Simulation summary

EAM (force field) run on Co4 Ni1 Pt1 (space group Pmn2_1, orthorhombic), (2+2) SL finished: bulk modulus K = 185 GPa
PET-OMat-S (machine-learned potential) run on Rh2PtTi2Al2 (space group P21/m), 2 + 2 superlattice finished: bulk modulus K = 155 GPa
PET-OMat-S (machine-learned potential) run on Ge1 S4 Si1 (space group I-4, tetragonal), (1+1) SL finished: bulk modulus K = 22 GPa
MACE-MPA-0 (machine-learned potential) run on Co2 Mn1 (space group Fd-3m, cubic) finished: bulk modulus K = 162 GPa
PET-MAD-S 1.6 (machine-learned potential) run on Au2 Cd2 Cu2 Pd1 (space group Pmm2, orthorhombic), (1+1) SL finished: bulk modulus K = 101 GPa
PET-MAD-S 1.6 (machine-learned potential) run on Au1 In4 Rh1 (space group P4/mmm, tetragonal) finished: bulk modulus K = 80 GPa
MACE-MPA-0 (machine-learned potential) run on Co2 Ni1 Ru3 (space group P3m1, trigonal) finished: bulk modulus K = 235 GPa
DFT (r2SCAN) run on Co1 Fe1 Mg1 Nb1 (space group P4/mmm, tetragonal), (2+2) SL finished: bulk modulus K = 178 GPa
PET-OMAD-S (machine-learned potential) run on Au2 Ta3 W3 (space group R32, rhombohedral), (1+1) SL finished: bulk modulus K = 231 GPa
EAM (force field) run on CoPt3Al2 (space group Cm) (remark: doubtful: it relaxed to a cell whose proportions differ from the given one's by over 8%) finished: bulk modulus K = 207 GPa
DFT (r2SCAN) run on rock-salt InAs finished: bulk modulus K = 72 GPa; vs experiment: bulk modulus 40.6 GPa (6-coordinate, high-pressure phase)
PET-OMat-S+D3(BJ) (machine-learned potential) run on BeAlGaTe4 (space group I-4), 1 + 1 superlattice finished: bulk modulus K = 39 GPa